## YAu2Ga2 (P4/nmm, #129)
HISS results
calculated energy band gap: 0.00 eV

## Ti2ZnN MAX phase (10-10), d_slab = 12.9 Å
r²SCAN results
calculated energy band gap: 0.00 eV

## MgPb4S2Se3 (11-20) (R3m, #160), d_slab = 6.2 Å
HSE06 results
remark: doubtful: the cells may differ in a second way, such as a distortion that only some of them made, so their differences needn't come from the stated change
calculated energy band gap: 1.12 eV

## AgMnO4 (010) (P21/c, #14), d_slab = 12.5 Å
r2SCAN+rVV10 results
calculated energy band gap: 0.89 eV